DFT (r2SCAN) predicts that Sc2MgAu4Ga in R-3m has an atomic volume of 18.0 Å^3/atom. DFT (r2SCAN) predicts that MgAg2AsS4 in I-4, no. 82 has a d ln μ/d ln V of the magnetic moment μ of 5.10 and a bulk modulus of 55.5 GPa.